Calculated properties

| crystal | case | theory | remark | log₁₀ of the rate coefficient in cm³ molecule⁻¹ s⁻¹ at 100 °C in the high-pressure limit | log₁₀ of the rate coefficient in cm³ molecule⁻¹ s⁻¹ at 200 °C in the high-pressure limit | log₁₀ of the rate coefficient in cm³ molecule⁻¹ s⁻¹ at 300 °C in the high-pressure limit | log₁₀ of the rate coefficient in cm³ molecule⁻¹ s⁻¹ at 400 °C in the high-pressure limit |
|---|---|---|---|---|---|---|---|
| gas-phase ligand exchange Ru(CH3)Cp(CO)2 + GeH4 → RuHCp(CO)2 + GeH3CH3 | - | transition-state theory with Eckart tunneling on ωB97M-V//ωB97X-D3(BJ) | not checked against measurements; part of the path wasn't followed, so the barrier may be higher; a far lower saddle may exist | -41.3 | -35.5 | -31.7 | -28.9 |
| reaction of SiHCl2N(CH3)2 with HCl to form SiCl3N(CH3)2 and H2 in the gas phase | - | transition-state theory with Eckart tunneling on PW6B95-D3(BJ)//ωB97X-D3(BJ) | the same calculation in ωB97M-V missed its lab check on rates | -34.0 | -29.7 | -26.8 | -24.8 |
| gas-phase addition MoO2(acac)2 + Si2H6 → MoO(SiH3O)(SiH3)(acac)2 | acac: acetylacetonate | transition-state theory with Eckart tunneling on PW6B95-D3(BJ)//ωB97X-D3(BJ) | not checked against measurements; a lower saddle may exist; may be far slower at low pressure | -37.3 | -32.8 | -29.9 | -27.8 |
| gas-phase reaction Mo(N(CH3)2)4 + C6H5OH → Mo(OC6H5)(N(CH3)2)3 + HN(CH3)2 | second reactant: a molecular model of a phenolic hydroxyl; surface modeled: an oxidised carbon mask, or a resist | transition-state theory with Eckart tunneling on PBE0-D3(BJ)//ωB97X-D3(BJ) | not checked against measurements; overstated, as the saddle lies below the reactants | -14.0 | -14.4 | -14.6 | -14.7 |